First-principles data

the reaction CO* → C* + O* on Mo/N-terminated β-Mo2N(001) was studied in rev-vdW-DF2 (remark: this method missed its lab check), where its activation energy from the adsorbed reactant equals 1.04 eV and its saddle-point energy with respect to the gaseous reactant equals -0.99 eV.
Within RPBE//rev-vdW-DF2, the reaction NH2N* → NHN* + H* on N-terminated ε-TaN(10-11) is found to have an activation energy from the adsorbed reactant of 1.05 eV.
Within RPBE//rev-vdW-DF2, the surface reaction CHOH_ads → HCO_ads + H_ads on TiN(100), N/Ti termination is found to have an activation energy from the adsorbed reactant of 0.56 eV.
SiH2F* → SiHF* + H* on the Si-terminated tetragonal WSi2(112) surface was studied in rev-vdW-DF2 (remark: this method missed its lab check), where its activation energy from the adsorbed reactant equals 0.51 eV.
Within RPBE//rev-vdW-DF2, the bond scission of adsorbed CHNH2 that gives CHNH* and H* on tungsten (110) is found to have an activation energy from the adsorbed reactant of 0.84 eV.
the reaction Ti(CH3CH(CH3)O)4* → Ti(CH3CH(CH3)O)3(CH3C(CH3)O)* + H* on Si-terminated C49-TiSi2(021) (axes a < c < b) was studied in optB88-vdW//rev-vdW-DF2 (remark: the same calculation in rev-vdW-DF2 missed its lab check), where its activation energy from the adsorbed reactant equals 1.29 eV and its saddle-point energy with respect to the gaseous reactant equals -0.74 eV.
MoOCl4(ads) → MoOCl3(ads) + Cl(ads) on Mo(110) at a NH precoverage of 10.7 nm⁻² (surface cell area 1.12 nm²) was studied in r²SCAN+rVV10//rev-vdW-DF2 (remark: the same calculation in rev-vdW-DF2 missed its lab check on clean surfaces' barriers; the layer rearranges into a higher form than its reference, and a lower one may exist), where its activation energy from the adsorbed reactant equals 0.44 eV and its saddle-point energy with respect to the gaseous reactant equals -3.60 eV.
the reaction Ni(iPr-amd)* → Ni(CH3CH(CH3)NC(CH3)NC(CH3)CH3)* + H* on Al/Ni-terminated NiAl(110) (iPr-amd: N,N'-diisopropylacetamidinate) was studied in rev-vdW-DF2 (remark: this method missed its lab check), where its activation energy from the adsorbed reactant equals 1.30 eV.
loss of one F atom from adsorbed RuF2 to the surface, forming RuF* and F*, on Al-terminated RuAl(100) was studied in RPBE//rev-vdW-DF2 (remark: the barrier may be too low, as DFT didn't follow the whole path; an earlier saddle may be higher), where its activation energy from the adsorbed reactant equals 0.09 eV.
the reaction NbCp(CO)4* → NbCp(CO)3* + CO* on Si-terminated NbSi2(10-12) was studied in rev-vdW-DF2 (remark: this method missed its lab check), where its activation energy from the adsorbed reactant equals 0.34 eV and its saddle-point energy with respect to the gaseous reactant equals -1.25 eV.
Within rev-vdW-DF2, the bond scission of adsorbed CH3NHCH2CH2 that gives CH3NHCH2CH* and H* on nickel (111) (remark: this method missed its lab check) is found to have an activation energy from the adsorbed reactant of 0.48 eV.
Within optB88-vdW//rev-vdW-DF2, the reaction SiSiSi* → Si2* + Si* on Ir(111) (remark: the same calculation in rev-vdW-DF2 missed its lab check; an adsorbate's atoms are at most weakly bonded to each other; the barrier may be too low, as DFT didn't follow the whole path; a reactant or product has no intact minimum) is found to have an activation energy from the adsorbed reactant of 0.40 eV.